Calculated properties

Ag7Cu3 (#166) / DFT (r2SCAN) / a: 2.839 Å / lattice constant c: 67.34 Å